Simulation summary

Within DFT (r2SCAN), a (110)-oriented surface of GeTe2 (germanium ditelluride) in #122 (20.5 Å thick layer) is found to have a valence band maximum below the vacuum level of 5.02 eV.
Cd1 Mg2 S2 Se1 in #36 was studied in MS0 (remark: doubtful: it includes the strain energy of another functional's geometry), where its E_f equals -1.25 eV per atom.
A neutral Al-on-Ga antisite in GaAl3N3P in Amm2 (64-atom cell) was studied in DFT (r2SCAN), where its mean outward relaxation of the nearest neighbours around the defect equals -0.041 Å and its displacement d_max of the most displaced host atom equals 0.059 Å.
A (010)-oriented surface of ordered AlP0.25As0.25Sb0.5 in #8 (6.2 Å thick layer) was studied in DFT-PBEsol (remark: doubtful: the gap is so narrow that the bands may be crossed or inverted), where its theoretical band gap equals 0.09 eV.
Within hybrid DFT (HSE06), a (100)-oriented surface of Al1 Fe2 Pd8 in #12 (19.8 Å thick layer) (remark: doubtful: it includes the strain energy of another functional's geometry) is found to have a surface energy of 1.57 J m-2.
A (100) film of Ta4W (about 7 Å thick ({210} on the underlying cubic axes), with Nb for the outermost Ta) was studied in HISS, where its theoretical band gap equals 0.00 eV.
Within DFT-PBEsol, Ga1 Ni1 Rh2 Sc4 in #166 is found to have an E_f of -0.75 eV per atom.
A neutral native Cl interstitial (Cl_i) in Cl6 Ge1 Mn1 Tl2 in #148 (30 atoms per supercell) was studied in hybrid DFT (HSE06) (remark: not the ground state), where its theoretical largest spacing between adjacent energy levels near the Fermi level equals 2.587 eV, its theoretical HOMO-LUMO energy gap ΔEHL equals 0.000 eV, its net magnetic moment of the simulation cell (spin only) equals 14 μB and its maximum local spin moment equals 4.508 μB.
A (110)-oriented surface of Ni1 Ti2 W1 in #123 (4.4 Å thick layer) was studied in r²SCAN+rVV10, where its work function φ equals 4.41 eV.
Within hybrid DFT (HSE06), Pb replacing In (PbIn) in In1 Mg1 Pt2 in #123 (substitution level 1/8) is found to have an electronic density of states near the Fermi level (within about 0.4 eV) of 0.242 states/eV per atom.
Within DFT (r2SCAN), a (100)-oriented surface of Al1 Ru4 Ti3 in #139 (6.4 Å thick layer) is found to have an electronic density of states near the Fermi level (within about 0.2 eV) of 0.720 states/eV per atom.
Cr replacing Al (CrAl) in L12 Pt3Al (substitution level 1/8) was studied in DFT (r2SCAN), where its substitutional energy equals 1.76 eV.